First-principles data

With LDA, we obtain for CoNi₂Pt (P2/m) a DOS near EF (about ±0.2 eV) of 1.417 states/eV per atom, an average band velocity magnitude at EF of 2.466 10⁵ m/s, a DOS spin polarization near EF of -71.97 % and a largest local spin magnetic moment μ_spin of 1.814 μ_B.

Calculations on AgCl₂Na (P4/mmm) with revPBE yield a volume of 23.9 Å³ per atom.